MoO₆Sr₃(101̄) surface (P2₁/c), O-terminated, with O, O and Sr beneath, from the bulk band edges by HSE06 => ionization energy 6.61 eV
FeO₆Sr₂U(101̄) surface (P2₁/c), O-terminated, with O beneath, from the bulk band edges by r²SCAN+U => ionization energy 4.53 eV